{"compound": "ordered Ga0.75Al0.25N", "space_group": "Pmn21", "system": "temperature: 300", "method": "DFT-r2SCAN", "LTC in the direction of easiest heat flow at 300 K from the phonon Boltzmann equation at the r2SCAN level [W/m·K]": 134.01, "isotopically pure average lattice thermal conductivity at 300 K (r2SCAN, BTE) [W/m·K]": 141.55, "four-phonon contribution to the total scattering rate of heat-carrying phonons at 300 K (BTE, r2SCAN) [%]": 2.9, "phonon mean-free-path at a normalised accumulated thermal conductivity of 0.5 at 300 K (Peierls–Boltzmann equation, r²SCAN) [nm]": 639.4, "lattice thermal conductivity κa at 300 K from r2SCAN BTE calculations [W/m·K]": 133.25, "b-axis lattice thermal conductivity at 300 K from the Boltzmann transport equation with r2SCAN [W/m·K]": 128.49}
{"compound": "K2Li2Ba4Ag4Po3Te9", "space_group": "P1", "method": "r²SCAN+rVV10", "volumetric mass density [g cm⁻³]": 6.28, "energy relative to competing phases [meV atom⁻¹]": -7, "cohesive energy [eV/atom]": 3.44}
{"compound": "Zn2P2Se6", "space_group": "R-3", "method": "r²SCAN+rVV10", "modulus of rigidity (G) [GPa]": 18, "elastic modulus (E) [GPa]": 46}
{"compound": "rhombohedral MoS2", "method": "r²SCAN+rVV10", "volumetric mass density [g cm⁻³]": 4.91, "energy relative to competing phases [meV atom⁻¹]": -258, "cohesive energy [eV/atom]": 5.04, "lab value": "density 5.0098 g/cm³ (3R, single crystal); MoS2 (P63/mmc): cohesive energy 5.18 eV per atom"}
{"compound": "Dy2MgGe2", "space_group": "P4/mbm", "method": "DFT-PBEsol", "electrical resistivity at 300 K [μΩ-cm]": 40.6}
{"compound": "Ba2FeO4", "space_group": "I4/mmm", "method": "phonons alone in PBEsol, with the spins held in order, at 300 K", "ρph(300 K) [μΩ-cm]": 106.53, "electronic mean free path ℓ (300 K, phonon scattering only) [nm]": 3.7}
{"compound": "Ba2Ag17", "space_group": "R-3m", "method": "r²SCAN+rVV10", "cell volume per atom [Å^3/atom]": 20.2}
{"compound": "RbCdCl3", "space_group": "Pnma", "method": "r²SCAN+rVV10", "modulus of rigidity (G) [GPa]": 12, "elastic modulus (E) [GPa]": 32}
{"compound": "SmReCo(011) surface", "space_group": "Imma", "method": "DFT-r2SCAN", "remark": "perhaps lowered by a distortion", "surface energy γ [J m⁻²]": 1.95}
{"compound": "AlMoO4", "space_group": "C2/m", "method": "DFT-r2SCAN", "incompressibility [GPa]": 257}
{"compound": "CuHg2AlS4", "space_group": "I-4", "method": "DFT-r2SCAN", "volumetric mass density [g cm⁻³]": 5.90, "energy relative to competing phases [meV atom⁻¹]": 16, "cohesive energy [eV/atom]": 3.12}
{"compound": "ScB2C2", "space_group": "P4/mbm", "system": "spin-orbit: if heavy", "method": "DFT-r2SCAN", "logarithmically averaged phonon energy ħω_log [meV]": 34.3, "defect-free London length λL calculated with r2SCAN, including the spin-orbit correction if any [nm]": 49, "ξ0 (clean limit, r2SCAN + any SOC correction) [nm]": 543, "spread of the SC gap Δ(k) over the FS (r2SCAN, incl. any SOC correction) [%]": 47, "r2SCAN λ⟨ω²⟩ with spin-orbit correction where applied [meV²]": 1013}
{"compound": "Mg2HfTi2C2O3", "space_group": "R-3m", "method": "DFT-r2SCAN", "incompressibility [GPa]": 201}
{"compound": "chalcopyrite BeSnP2", "method": "DFT-HSE06", "calculated Eg (direct) [eV]": 1.77}
{"compound": "MoAlSi", "space_group": "P3212", "method": "DFT-r2SCAN", "cell volume per atom [Å^3/atom]": 14.2}
{"compound": "Y2SbTe4", "space_group": "Cmcm", "method": "optB86b-vdW", "net spin moment [Bohr magnetons per atom]": 0.00}
{"compound": "ordered Hg0.5Zn0.5S", "space_group": "R3m", "method": "Boltzmann equation in r²SCAN", "off-diagonal fraction κOD/κL at 300 K (BTE, r2SCAN) [%]": 5.94, "max-to-min anisotropy ratio of the phonon thermal conductivity at 300 K from r²SCAN BTE calculations": 1.69, "minimum over directions of the lattice thermal conductivity κl at 300 K from r2SCAN Boltzmann transport [W/m·K]": 1.18, "mean phonon Γ/ω at 300 K (r2SCAN BTE) [%]": 4.58, "isotropic average of the lattice thermal conductivity at 300 K at the r2SCAN level [W/m·K]": 1.7}
{"compound": "Zr4Nb4Ni", "space_group": "C2/m", "method": "linear response in PBEsol", "λ": 1.17}
{"compound": "CaZr2O5", "space_group": "P21/c", "method": "DFT-r2SCAN", "calculated Kane energy parameter of the lowest vertical band-to-band transition [eV]": 0.02}
{"compound": "Ir3SbTe2", "space_group": "P-3m1", "method": "r²SCAN, intrinsic part, bands filled at 300 K", "spin-Hall conductivity (SHC) at the r²SCAN level [ħ/e S/cm]": 882, "σSH (r2SCAN, spin ∥ spin current) [ħ/e S/cm]": 239}
{"compound": "CaPt4Sn12(301) surface", "space_group": "Im-3", "method": "DFT-r2SCAN", "surface energy γ [J m⁻²]": 0.80}
{"compound": "Li2Ag4As2TeS7", "space_group": "Pm", "method": "DFT-r2SCAN", "cell volume per atom [Å^3/atom]": 22.9}
{"compound": "BiSb2As", "space_group": "P4mm", "method": "r²SCAN+rVV10", "transport spin polarisation Pt (negative for minority spin) [%]": 0.00, "rms Fermi velocity [10⁵ m/s]": 6.98, "lowest Drude plasma frequency in any crystal direction [eV]": 0.85, "ρ × λ [10⁻¹⁶ Ω m²]": 69.5, "resistivity × electron MFP, best axis [10⁻¹⁶ Ω m²]": 49.9, "resistivity times electron mean free path along the axis where the product is largest [10⁻¹⁶ Ω m²]": 327.9}
{"compound": "ScZrCN", "space_group": "P4/mmm", "method": "DFT-r2SCAN", "volumetric mass density [g cm⁻³]": 5.48, "cohesive energy [eV/atom]": 7.07, "electronic density of states at the Fermi level N(EF) [per eV per atom]": 0.062}